r2SCAN molecular dynamics predicts that one impact of a neutral 50 eV Ar atom on bare Si(100), with buckled dimers (p(2×2)) (incident along the normal, on a line that passes 1.31 Å from Si 0.7 Å below the top and 0.90 Å from Si 1.4 Å below the top, slab at 0 K, depths below the host's highest atom, negative above it) (remark: the slab is thin for this impact; one trajectory, not a mean) has a depth of the projectile at t = 0.8 fs of -2.82 Å, a depth of the projectile at t = 5 fs of -2.17 Å, a depth of the projectile at t = 9.2 fs of -1.52 Å, a depth of the projectile at t = 13.5 fs of -0.87 Å, a depth of the projectile at t = 17.9 fs of -0.23 Å and a depth of the projectile at t = 23.2 fs of 0.40 Å.